Computed values

1. C3Hf4S3Ti2 in C2/c: r2SCAN g(E_F) 0.19 per eV per atom
2. CrO6PaPt in P-31c: r2SCAN distance to the convex hull 149 meV atom⁻¹, E_coh 5.86 eV/atom, theoretical density 9.06 g/cm³, DFT+SOC formation energy -2.260 eV/atom